1. Fe2Ge3O8 (100) surface (P4_32_12), on: cation: r2SCAN+U (remark: with the H2O split) H2O adsorption energy at a metal or metalloid cation site -1.42 eV, adsorption energy difference (H2O minus NH3) at a metal or metalloid cation site -0.02 eV
2. YMoO3 (121) surface (Pnma): r2SCAN+U (remark: with the H2O split) H2O adsorption energy at a metal or metalloid cation site -2.30 eV, adsorption energy difference (CO minus H2O) at a metal or metalloid cation site 1.13 eV
3. Mg2Nb2O7 (P21/c), (10-1) surface: r2SCAN meta-GGA (remark: with the H2O split) H2O adsorption energy at a metal or metalloid cation site -1.36 eV, adsorption energy difference (H2O minus NH3) at a metal or metalloid cation site -0.04 eV
4. O'3-sodium nickel oxide (10-1) surface (C2/m): r2SCAN+U H2O adsorption energy at a metal or metalloid cation site -0.66 eV, NH3 adsorption energy at a metal or metalloid cation site -0.43 eV, adsorption energy difference (H2O minus NH3) at a metal or metalloid cation site -0.23 eV
5. CaVO2 (10-14) surface (R-3m): r2SCAN+U (remark: with the H2O split) H2O adsorption energy at a metal or metalloid cation site -1.04 eV, adsorption energy difference (CO minus H2O) at a metal or metalloid cation site -0.13 eV
6. double perovskite barium manganese tungstate (111) surface: r2SCAN+U H2O adsorption energy at a metal or metalloid cation site -0.87 eV, CO adsorption energy at a metal or metalloid cation site -0.65 eV, adsorption energy difference (CO minus H2O) at a metal or metalloid cation site 0.22 eV
7. Ni2Mn3O8 (100) surface (C2/m): r2SCAN+U H2O adsorption energy at a metal or metalloid cation site -0.99 eV, CO adsorption energy at a metal or metalloid cation site -0.61 eV, adsorption energy difference (CO minus H2O) at a metal or metalloid cation site 0.39 eV
8. cubic Y2O3 (Ia-3), (111) surface: r2SCAN+U (remark: with the H2O split) H2O adsorption energy at a metal or metalloid cation site -2.31 eV
9. murdochite-type Ni6MnO8 (100) surface (Fm-3m): r2SCAN+U (remark: with the H2O split) H2O adsorption energy at a metal or metalloid cation site -0.77 eV, adsorption energy difference (H2O minus NH3) at a metal or metalloid cation site 0.20 eV
10. ordered Sr0.2Ca0.8O (10-110) surface (R-3m), on: cation: r2SCAN meta-GGA (remark: with the H2O split) H2O adsorption energy at a metal or metalloid cation site -1.49 eV
11. aluminum tantalate (001) surface (C2/m): r2SCAN meta-GGA (remark: with the H2O split) H2O adsorption energy at a metal or metalloid cation site -1.21 eV, adsorption energy difference (H2O minus NH3) at a metal or metalloid cation site -0.07 eV
12. MgMnO3 ilmenite (0001) surface: r2SCAN+U H2O adsorption energy at a metal or metalloid cation site -1.19 eV, NH3 adsorption energy at a metal or metalloid cation site -1.34 eV, adsorption energy difference (H2O minus NH3) at a metal or metalloid cation site 0.15 eV